Computed values

Compound, System, Theory, Remark, Result
elementary step CH₃CH₂OH* + * → CH₃CHOH* + H* on Co(0001), -, r²SCAN+rVV10//rev-vdW-DF2, not checked against measurements, reaction energy with each species adsorbed separately 0.05 eV
corundum (Al₂O₃), "Fe dopant on an Al site, ground-state configuration in each charge state", hybrid DFT (HSE06), not checked against measurements, charge-state transition level (0/−1) referenced to the VBM 4.23 eV; linear pressure coefficient of ε(0/-1) − E_VBM 16 meV/GPa; pressure derivative of the (0/-1) level depth below the conduction-band minimum 35 meV/GPa